First-principles data

r²SCAN gives N on O's site in amorphous Ga-Zn oxide (Ga:Zn = 1:1) (at an O site originally bonded to Ga at 1.85 Å, Ga at 1.89 Å, Zn at 2.12 Å, Zn at 2.25 Å, Fermi level at the conduction band minimum, against ½N2 and ½O2) (remark: a learned potential made the glass; not checked against measurements, and a related check on crystals missed; one site in one model) an energy of formation for charge state -1 of 3.71 eV.
r2SCAN+rVV10 predicts that interstitial oxygen close to the interface of a-Al2O3 on 1L MoS2 (2.1 Å into the amorphous Al2O3 from interface 1, bonded to 1 Al + 1 O at charge +2, bonded to 2 Al + 1 H at charge -2, Fermi level at the VBM of monolayer MoS2, against O2 molecules) (remark: one site in one model; includes a wider rearrangement of the stack; not converged with the cell's size; an unsure charge correction; not checked against measurements) has a formation energy for a defect charge of +2 of 0.82 eV.